Formula; Symmetry; Method; Result
LiBa4CuO4(CO3)2; I-42m; r2SCAN + spin-orbit coupling; "SOC-induced valence-band spin splitting 0.00 meV; conduction-band spin splitting 0.00 meV"
CaAsO3; P1, #1; r2SCAN + spin-orbit coupling; "SOC-induced valence-band spin splitting 0.00 meV; conduction-band spin splitting 0.00 meV; conduction band spin splitting parameter α_c 0.06 eV Å"